First-principles data

We ran r2SCAN+rVV10 on Ca4Ag4Bi4Ge4(OH)3Se14Cl (space group #2) and found that its IP of the freestanding monolayer is 2.53 eV, its work function difference ΔΦ between the two faces of a free-standing layer is 0.00 eV, its computed band gap increase from bulk to freestanding monolayer is 0.01 eV, its net magnetic moment per unit area of a freestanding monolayer is 0 μB per nm² and its exfoliation energy (E_exf) is 23.6 meV/Å^2.
When Ba2Ac6N7 (space group #166) is calculated with DFT-r2SCAN, the IP of the freestanding monolayer is 3.04 eV, the work function difference ΔΦ between the two faces of a free-standing layer is 0.00 eV, the computed band gap increase from bulk to freestanding monolayer is 0.00 eV, the net magnetic moment per unit area of a freestanding monolayer is 0 μB per nm² and the exfoliation energy (E_exf) is 33.5 meV/Å^2.